Calculated properties

gallium bismide (GaBi) (space group #11); r²SCAN+rVV10; lightness in the CIE L*a*b* color space 94; a* (CIELAB colour) -1; b* (CIELAB color) 2; CIELAB chroma C* 2
Ag₂Y₅Sb (space group #140); r²SCAN; lightness in the CIE L*a*b* color space 74; a* (CIELAB colour) 1; b* (CIELAB color) 12; CIELAB chroma C* 12
AgNi₆Fe (space group #123); r²SCAN; lightness in the CIE L*a*b* color space 87; a* (CIELAB colour) -2; b* (CIELAB color) 4; CIELAB chroma C* 5
Pd₂ScLa (space group #166); r²SCAN; lightness in the CIE L*a*b* color space 76; a* (CIELAB colour) 5; b* (CIELAB color) 9; CIELAB chroma C* 10